Calculated properties

We ran rVV10 on Ni<sub>2</sub>Pd<sub>4</sub>Cu<sub>3</sub>Sn<sub>3</sub> [P3m1, no. 156] and found that its density of states N(E) averaged over approximately E<sub>F</sub> ± 0.4 eV is 0.490 states/eV per atom.
When Sn2Ta2SSe7 [P3m1] is calculated with rev-vdW-DF2, the density of states N(E) averaged over approximately E<sub>F</sub> ± 0.4 eV is 0.363 states/eV per atom.
We ran DFT-PBEsol on Ni<sub>4</sub>Se [I-42m, no. 121] (on the lattice of Pd4Se) (remark: doubtful: a control may not isolate what it is meant to, or may not be quite as described) and found that its density of states N(E) averaged over approximately E<sub>F</sub> ± 0.4 eV is 1.612 states/eV per atom.
When Fe<sub>2</sub>Co<sub>4</sub>AlGe [P4/nmm, no. 129] is calculated with DFT-r2SCAN, the density of states N(E) averaged over approximately E<sub>F</sub> ± 0.4 eV is 0.215 states/eV per atom, the DOS spin polarization near E<sub>F</sub> is 60.07 % and the largest local spin magnetic moment μ<sub>spin</sub> is 3.022 Bohr magnetons.
We ran DFT-r2SCAN on CrPt<sub>9</sub>Ag<sub>2</sub> [P4/mmm, no. 123] and found that its density of states N(E) averaged over approximately E<sub>F</sub> ± 0.4 eV is 0.937 states/eV per atom, its DOS spin polarization near E<sub>F</sub> is 18.68 % and its largest local spin magnetic moment μ<sub>spin</sub> is 3.106 Bohr magnetons.
We ran r²SCAN+SOC on Gd<sub>3</sub>AlO [P-4m2, no. 115] (at 6 GPa) and found that its density of states N(E) averaged over approximately E<sub>F</sub> ± 0.4 eV is 0.473 states/eV per atom, its largest local spin magnetic moment μ<sub>spin</sub> is 6.901 Bohr magnetons and its maximum absolute local orbital moment is 0.014 Bohr magnetons.
When LiTaO<sub>2</sub> [P3m1, no. 156] (P3m1 order with 38% unlike pairs) is calculated with DFT-r2SCAN, the density of states N(E) averaged over approximately E<sub>F</sub> ± 0.4 eV is 0.251 states/eV per atom and the ΔE relative to the P63/mmc configuration is 314.2 meV/atom.
We ran DFT-PBEsol on Mo<sub>5</sub>Ge<sub>3</sub> [I4/mcm, no. 140] (-2.25% uniaxial strain along [110], other dimensions held) and found that its density of states N(E) averaged over approximately E<sub>F</sub> ± 0.4 eV is 0.666 states/eV per atom, its energy difference ΔE with respect to the unstrained lattice is 10.25 meV/atom and its uniaxial tensile stress (negative in compression) is -10.16 GPa.
When Fe2Al9 [P21/c] is calculated with DFT-r2SCAN, the density of states N(E) averaged over approximately E<sub>F</sub> ± 0.4 eV is 0.437 states/eV per atom.
When Pd<sub>6</sub>AuCu<sub>2</sub>Sn<sub>3</sub> [Pmmm, no. 47] (-2.25% biaxial strain in the (010) plane, other dimensions held) is calculated with DFT-r2SCAN, the density of states N(E) averaged over approximately E<sub>F</sub> ± 0.4 eV is 0.416 states/eV per atom, the energy difference ΔE with respect to the unstrained lattice is 17.80 meV/atom and the mean in-plane stress σ<sub>∥</sub> (positive = tensile) is -8.563 GPa.
We ran DFT-PBEsol on CdMnSn [P4/nmm, no. 129] (remark: not the ground state) and found that its density of states N(E) averaged over approximately E<sub>F</sub> ± 0.4 eV is 0.729 states/eV per atom, its maximum zone-centre phonon frequency ω<sub>max</sub> of the modelled cell is 217.0 cm-1 and its largest local spin magnetic moment μ<sub>spin</sub> is 3.119 Bohr magnetons.
We ran DFT-PBEsol on InAl<sub>3</sub>As<sub>4</sub> [Fmmm, no. 69] and found that its density of states N(E) averaged over approximately E<sub>F</sub> ± 0.4 eV is 0.426 states/eV per atom.